Computed values

SOGGA predicts that monoclinic MgGaAlS3Se [Cc] has an electron effective mass m* of 0.23 mₑ.
PBEsol gives tetragonal BaVP2 [P4/nmm] a formation energy per atom of -0.80 eV atom⁻¹.